{"formula": "rhombohedral titanium disulfide", "sg": "R-3m, #166", "xc": "r²SCAN+rVV10", "formation enthalpy [eV atom⁻¹]": -1.5, "experimental value": "TiS2 (hexagonal, P-3m1): formation enthalpy -407.1 kJ/mol (298 K)"}
{"formula": "monoclinic Pd₄Sb", "sg": "C2/m, #12", "xc": "r²SCAN", "formation enthalpy [eV atom⁻¹]": -0.3}
{"formula": "hexagonal O₉Rb₂Si₃Ti", "sg": "P6₃/m, #176", "xc": "HSE", "formation enthalpy [eV atom⁻¹]": -2.8}
{"formula": "triclinic MoO₁₅TaTcW₂", "sg": "P-1, #2", "xc": "r²SCAN", "formation enthalpy [eV atom⁻¹]": -2.2}
{"formula": "trigonal Ag₁₂Ir₁₁S₂₄Sb", "sg": "P-3m1, #164", "xc": "r²SCANh", "formation enthalpy [eV atom⁻¹]": -0.4}
{"formula": "rhombohedral FeMnMoO₂₄P₆Sb₂", "sg": "R3, #146", "xc": "r²SCAN+U", "formation enthalpy [eV atom⁻¹]": -2.2}
{"formula": "delta-gallium oxide", "xc": "r²SCAN", "formation enthalpy [eV atom⁻¹]": -2.1, "experimental value": "Ga2O3 (C2/m): formation enthalpy -256 kcal/mol"}
{"formula": "monoclinic In₁₈S₃₆Sb₅Tl", "sg": "Pm, #6", "xc": "HSEsol", "formation enthalpy [eV atom⁻¹]": -0.5}
{"formula": "Zr5Hg4C2N2", "sg": "P-3m1", "xc": "r²SCAN", "formation enthalpy [eV atom⁻¹]": -1.0}
{"formula": "monoclinic Bi₁₁Cu₁₂GdS₃₆Sr₁₂", "sg": "Pm, #6", "xc": "r²SCAN", "formation enthalpy [eV atom⁻¹]": -1.1}
{"formula": "tetragonal Nb₂O₃Sr", "sg": "I4/mmm, #139", "xc": "r²SCAN", "formation enthalpy [eV atom⁻¹]": -2.5}
{"formula": "triclinic iron vanadate", "sg": "P-1, #2", "xc": "r²SCAN+U", "formation enthalpy [eV atom⁻¹]": -2.1}
{"formula": "hexagonal O₂RbY", "sg": "P6₃/mmc, #194", "xc": "r²SCAN+rVV10", "formation enthalpy [eV atom⁻¹]": -3.0}
{"formula": "trigonal IrNaS₂", "sg": "P-3m1, #164", "xc": "r²SCAN", "formation enthalpy [eV atom⁻¹]": -0.9}
{"formula": "monoclinic AsMn₃O₇", "sg": "Cm, #8", "xc": "r²SCAN", "formation enthalpy [eV atom⁻¹]": -1.8}
{"formula": "OsTeS", "sg": "P213", "xc": "r²SCAN+rVV10", "formation enthalpy [eV atom⁻¹]": -0.3}
{"formula": "cubic As₂H₆Si₃", "sg": "I-43m, #217", "xc": "r²SCAN", "formation enthalpy [eV atom⁻¹]": 0.0}
{"formula": "CuPS", "sg": "Pnma", "xc": "r²SCAN", "formation enthalpy [eV atom⁻¹]": -0.3}
{"formula": "tetragonal BeFe", "sg": "P4/mmm, #123", "xc": "r²SCAN", "formation enthalpy [eV atom⁻¹]": -0.1}
{"formula": "trigonal BiIMg₂", "sg": "P3m1, #156", "xc": "r²SCAN+rVV10", "formation enthalpy [eV atom⁻¹]": -0.6}
{"formula": "cubic Al₃As₄Ga", "sg": "P-43m, #215", "xc": "r²SCAN+rVV10", "formation enthalpy [eV atom⁻¹]": -0.6}
{"formula": "monoclinic lithium metavanadate", "xc": "r²SCAN+U", "formation enthalpy [eV atom⁻¹]": -2.4}
{"formula": "cubic sodium telluride", "sg": "Fm-3m, #225", "xc": "r²SCAN+rVV10", "formation enthalpy [eV atom⁻¹]": -1.1, "experimental value": "formation enthalpy -349.4 kJ/mol (298 K)"}
{"formula": "rhombohedral germanium selenide", "sg": "R3m, #160", "xc": "HSE06+D3", "formation enthalpy [eV atom⁻¹]": -0.2, "experimental value": "GeSe (Pnma): formation enthalpy -50.3 kJ/mol (298.15 K)"}